Calculated properties

CoInSn3 in C2/m | r²SCAN | unscreened Drude plasma energy 3.97 eV | lowest of the three principal unscreened plasma energies 3.79 eV | lowest plasmon frequency 13.71 eV | LSPR quality factor −ε′/ε″ (λ = 633 nm) 0.06 | opaque-surface solar absorptance α<sub>sol</sub> 34 % | light transmittance τ<sub>v</sub> of a 10 nm layer 10 %
Pt<sub>6</sub>Zn<sub>2</sub>B in Fm-3m, No. 225 | r²SCAN | unscreened Drude plasma energy 3.80 eV | lowest plasmon frequency 23.67 eV | LSPR quality factor −ε′/ε″ (λ = 633 nm) 0.43 | opaque-surface solar absorptance α<sub>sol</sub> 37 % | light transmittance τ<sub>v</sub> of a 10 nm layer 17 % | mean interband ε″ (800–2500 nm) 33